At the r²SCAN level, CuAl2 (copper dialuminide) (I4/mcm, No. 140) (C16 structure, in tension along [100], other stresses relaxed) shows a transverse strain (perpendicular to the load and to [010], at 1% tensile strain) of -0.2 %, a transverse strain (perpendicular to the load and to [010], at 2.5% tensile strain) of -0.5 %, a transverse strain (perpendicular to the load and to [010], at 5% tensile strain) of -0.9 %, a transverse strain (perpendicular to the load and to [010], at 7.5% tensile strain) of -1.2 %, a transverse strain (perpendicular to the load and to [010], at 8.1% tensile strain) of -1.1 % and a transverse strain (perpendicular to the load and to [010], at 8.8% tensile strain) of -1.1 %.